1. amorphous InGaZnO4, O atom (bonded to 1 Ga and 3 Zn; 3.69 Å from the defect) at interstitial H (charge +1; as a hydroxyl; nearest metals Zn at 2.2 Å, Ga at 2.4 Å, In at 2.7 Å, Ga at 2.8 Å and In at 2.9 Å): r2SCAN meta-GGA (remark: such values missed their lab check; a learned potential made the glass) C_Q(¹⁷O) -1.44 MHz, EFG asymmetry parameter η 0.45